Computed values

monoclinic C3Hf2N3Ti4 [C2], neutral titanium monovacancy (site 1 of 2), 36-atom simulation cell
functional: r2SCAN
DOS near EF (about ±0.4 eV): 0.215 states/eV per atom

hexagonal B4FeMg(11-20) [P6/mmm], d_slab = 7.5 Å
functional: PBE
average nearest-neighbor distance ⟨dNN⟩: 1.913 Å
slab thickness between the outermost nuclei: 6.079 Å
minimum nearest-neighbour distance: 1.660 Å

triclinic ordered Si0.5Ge0.5 [P1], substitutional antimony on the germanium site (site 6 of 6), 1-in-24 replacement
functional: GFN1-xTB (tight binding)
computed widest gap in the density of states around EF: 0.295 eV
computed energy of the lowest unoccupied state relative to the highest occupied state: 0.000 eV
experiment: Si0.5Ge0.5 (alloy, amorphous): optical gap 1.45 eV (film, hydrogenated a-Si,Ge:H, about 50 at.% Ge, glow discharge, Tauc plot)

Co2Al5 [C2/m], (100) surface, 11.1 Å film
functional: LDA
DOS near EF (about ±0.2 eV): 0.546 states/eV per atom